Compound  Case  Functional  Remark  Result
SiH2OC(CH3)(CHC(CH3)(O))* → acac* + SiH2* on Ru(10-15)  acac: acetylacetonate  RPBE//rev-vdW-DF2  only an estimate, as no saddle converged; the top lies below the separated reactants or products  ETS − EIS, with the adsorbed reactant as initial state -0.12 eV
splitting of Mo(C6H6)(CO)3* into co-products Mo(CO)3* and C6H6* on the (110) face of molybdenum  -  rev-vdW-DF2  this method missed its lab check; it probably has a faster way to split; only an estimate, as no saddle converged  ETS − EIS, with the adsorbed reactant as initial state 1.13 eV; energy of the activated complex relative to the reactant in the gas phase -4.19 eV